Computed values

formula & space group & system & functional & remark & result \\
\hline
SnGe4SiN8 & Pm & -2.4% axial strain in the [100] direction & MACE-MPA-0+D3(BJ) (machine-learned potential) & - & volume 12.6 Å³/atom \\
tungsten vanadium nitride (WVN2) & P3m1 & - & PET-OMat-S (machine-learned potential) & - & volume 9.5 Å³/atom \\
Ta2NbC2Si & I4mm & - & DFT (PBEsol) & - & energy of formation -0.36 eV/atom \\
Li-Ag compound Li3Ag & Fm-3m & - & PET-OMat-S (machine-learned potential) & - & bulk modulus 25 GPa \\
Cs2HfCl3I3 & R3m & - & DFT (PBEsol) & - & density 4.488 g/cm³; mean distance to the nearest neighbour 2.884 Å; lattice constant a 7.973 Å; lattice constant c 18.77 Å; mean distance from the Hf site to its 3 nearest neighbours 2.416 Å \\
indium(III) chloride & - & two-dimensional structure & DFT (PBE) & doubtful & hole mass (harmonic mean over directions) 2.177 m_e \\
silver antimony sulfide & Pmmm & +0.8% biaxial strain parallel to (001) & PET-OMat-S (machine-learned potential) & - & energy relative to the unstrained cell 0.491 meV/atom; mean in-plane stress, positive in tension 0.388 GPa \\
Ge7Si & P3m1 & - & DFT (PBEsol) & - & lattice constant a 3.987 Å; lattice constant c 13.09 Å; density 4.941 g/cm³; mean distance to the nearest neighbour 2.441 Å \\
TlSbTe2 & R-3m & - & DFT (PBE) & - & shear modulus (Hill average) 18.21 GPa; Young's modulus (Hill average) 45.35 GPa; elastic constant C11 59.91 GPa; elastic constant C12 14.25 GPa; elastic constant C13 20.72 GPa \\
Mn-Fe-Pt-Ni compound Mn2FePtNi12 & Pmmm & under biaxial strain of +2% in the (010) plane, other dimensions fixed & DFT (PBEsol) & - & mean distance to the nearest neighbour 2.500 Å; shortest distance from Fe to its first shell of neighbours 2.475 Å; longest distance from Fe to its first shell of neighbours 2.537 Å \\
gallium aluminum phosphide (Ga2AlP3) & I-4m2 & +0.75% biaxial strain parallel to (001) & GFN1-xTB (tight binding) & - & volume 22.3 Å³/atom \\
ordered GaP0.75As0.25 & I-42m & - & GFN1-xTB (tight binding) & - & shear modulus (Hill average) 35.88 GPa; Young's modulus (Hill average) 91.12 GPa; elastic constant C11 99.70 GPa; elastic constant C12 49.17 GPa; elastic constant C13 49.21 GPa; elastic constant C33 99.59 GPa \\
CsCl-type MgTl & - & under biaxial strain of +1.5% in the (001) plane, other dimensions fixed & DFT (PBEsol) & - & mean distance to the nearest neighbour 3.163 Å; shortest distance from Mg to its first shell of neighbours 3.163 Å; longest distance from Mg to its first shell of neighbours 3.163 Å \\
gallium aluminum arsenide (GaAl2As3) & I-4m2 & - & PET-MAD-S 1.6 (machine-learned potential) & - & elastic Debye temperature 358.1 K \\
Ti-Nb-Ni-Al compound TiNbNi4Al2 & R-3m & - & PET-OMat-S (machine-learned potential) & - & bulk modulus 172 GPa \\
Pb2Zr2Se3Te3 & Amm2 & - & PET-OMat-S (machine-learned potential) & - & volume 35.9 Å³/atom \\